Simulation summary

DFT (PBEsol) run on Ge₂BiSb₃S₈ (C222) finished: density = 5.062 g/cm³, mean distance to the nearest neighbour = 2.672 Å, lattice constant a = 7.704 Å, lattice constant b = 10.79 Å, lattice constant c = 7.706 Å, mean distance from the S site to its first shell of neighbours = 2.717 Å
DFT (PBEsol) run on hexagonal TiB₂ finished: density = 4.589 g/cm³, mean distance to the nearest neighbour = 1.949 Å, lattice constant a = 3.019 Å, lattice constant c = 3.186 Å, mean distance from the Ti site to its 12 nearest neighbours = 2.361 Å; vs observed: density = 4520 kg/m³ (hexagonal), a = 3.03 Å
DFT (PBEsol) run on CoPt (Pm-3m), at 4 GPa finished: density = 16.40 g/cm³, mean distance to the nearest neighbour = 2.556 Å, shortest distance from Pt to another atom = 2.556 Å; vs observed: CoPt (P4/mmm) at ambient pressure: density = 15.5 g/cm³ (equiatomic permanent-magnet alloy)
DFT (PBEsol) run on Nowotny–Juza LiZnP, +2.25% uniaxial strain along [110] finished: density = 3.702 g/cm³, mean distance to the nearest neighbour = 2.453 Å, shortest distance from Zn to its first shell of neighbours = 2.449 Å, longest distance from Zn to its first shell of neighbours = 2.489 Å, mean transverse strain = -0.388 %
r2SCAN meta-GGA run on Zr₃GeO₈ (P4/mmm) finished: density = 6.213 g/cm³, mean distance to the nearest neighbour = 2.165 Å, lattice constant a = 3.550 Å, lattice constant c = 10.06 Å, mean distance from the Ge site to its 8 nearest neighbours = 2.135 Å
r2SCAN meta-GGA run on Ti₂W₃ (Fmmm) finished: density = 13.45 g/cm³, mean distance to the nearest neighbour = 2.727 Å, lattice constant a = 3.173 Å, lattice constant b = 4.511 Å, lattice constant c = 22.34 Å, mean distance from the Ti site to its 8 nearest neighbours = 2.753 Å
DFT (PBEsol) run on IrPtCu (P3m1) finished: density = 18.29 g/cm³, mean distance to the nearest neighbour = 2.614 Å, lattice constant a = 2.698 Å, lattice constant c = 6.494 Å, mean distance from the Ir site to its 12 nearest neighbours = 2.692 Å
DFT (PBE) run on Ga₂PAs (P2₁3) finished: density = 4.966 g/cm³, mean distance to the nearest neighbour = 2.394 Å, lattice constant a = 6.897 Å, mean distance from the Ga site to its 4 nearest neighbours = 2.466 Å